With GGA-PBEsol, we obtain for SnMg₄SiO₈ (space group F4̄3m) a ρ of 4.222 g cm⁻³, a mean nearest-neighbor separation of 1.876 Å, a unit cell dimension a of 8.365 Å, an average distance between Si and its 4 nearest neighbours of 1.703 Å and an average distance between Sn and its 4 nearest neighbours of 1.939 Å.
Calculations on sodium tantalate (space group R3̄) with GGA-PBE yield a ρ of 6.272 g cm⁻³, a mean nearest-neighbor separation of 2.021 Å, a unit cell dimension a of 5.382 Å, a lattice parameter c of 15.96 Å and an average distance between Ta and its 3 nearest neighbours of 1.928 Å. Measurements on NaTaO3 (perovskite type, Pnma) find a density of 7.119 g/cm³ (X-ray cell volume).